DFT results

| crystal | case | theory | remark | thermodynamic charge-state transition energy (+2/+1) measured from the valence band top of 4H-SiC [eV] | energy of the 4H-SiC CBM above the +2/+1 transition level [eV] | thermodynamic transition level ε(+2/+1) relative to the valence band maximum of amorphous SiO₂ [eV] | trap depth below the conduction band of amorphous SiO₂, +2/+1 transition [eV] | thermodynamic charge-state transition energy (+1/-1) measured from the valence band top of 4H-SiC [eV] | energy of the 4H-SiC CBM above the +1/-1 transition level [eV] |
|---|---|---|---|---|---|---|---|---|---|
| Si vacancy near the interface of SiO₂ on the polar faces of 4H-SiC (model 4) | 1.3 Å into the 4H-SiC from interface 2, the C face, (000-1), of 4H-SiC against SiO2, at a site bonded to 4 C | hybrid DFT (HSE06) | one site in one model; the defect moves or rebonds away from this site; includes a wider rearrangement of the stack; not converged with the cell's size; this method missed its lab check | 1.20 | 1.93 | 3.70 | 3.78 | 2.48 | 0.66 |